First-principles data

Q: What does rigid-ion Morse (force field) give for ZrSi2O6 (space group C222) (-3% biaxial strain in the (100) plane)?
A: The elastic strain energy is 13.70 meV atom⁻¹ and the average in-plane stress (tensile positive) is -3.995 GPa.

Task: estimate the PBEsol result for Sc2AlN3 (space group No. 15) (+1.5% biaxial strain in the (100) plane).
Answer: elastic strain energy 6.864 meV atom⁻¹ and average in-plane stress (tensile positive) 7.441 GPa

Q: What does PBEsol give for Sn2CSi5 (space group No. 35) (-2.25% uniaxial strain along [010], other dimensions held)?
A: The elastic strain energy is 4.938 meV atom⁻¹ and the uniaxial stress (tension positive) is -3.488 GPa.

Task: estimate the PBEsol result for In3PAsSb (space group No. 8) (-3.6% biaxial strain in the (001) plane).
Answer: elastic strain energy 21.17 meV atom⁻¹ and average in-plane stress (tensile positive) -3.232 GPa